Computed values

Task: estimate the r²SCAN result for P at a vacancy trap on the Ta sublattice of Ta2N (P-31m, No. 162) (P next to 5 Ta and 1 N, host N displaced off the lattice sites).
Answer: vibrational energy ħω of P in the fixed host (lowest of three modes) 30 meV, vibrational energy ħω of P in the fixed host (middle of three modes) 54 meV and vibrational energy ħω of P in the fixed host (highest of three modes) 59 meV